We ran rev-vdW-DF2 on a 4-atom Ag cluster on Si(100)-(2×1):H with one H on each dimer atom (most stable configuration found, no reaction with the surface) (remark: the same calculation in r2SCAN+rVV10 missed its lab check; rests on an intact structure that is metastable against reacting with the surface; the flat form isn't level) and found that its E_b/n relative to isolated adatoms (positive = attractive) is 0.57 eV, its adatom detachment energy (one atom, final state an isolated adatom) is 1.03 eV, its E_f/atom, referenced to the bulk metal is 1.20 eV, its E_b = (E_slab + n E_atom − E_cluster/slab)/n is 1.57 eV and its fragmentation energy into adsorbed clusters of 2 and 2 atoms is 0.68 eV.
We ran r2SCAN with HSE06 band edges on Zn substituting for Si in α-trisilicon tetranitride (Wyckoff 6c, CN = 4 (N), d_avg = 1.73 Å, growth conditions minimizing the formation energy, with μ_Zn − μ_Zn(element) = -0.2 eV and μ_Si − μ_Si(element) = -1.6 eV) (remark: not checked against measurements) and found that its formation energy at the VBM for charge state 0 is 5.11 eV, its formation energy at the VBM for charge state -2 is 8.05 eV and its energy of defect formation with the Fermi level at the gap centre is 1.92 eV.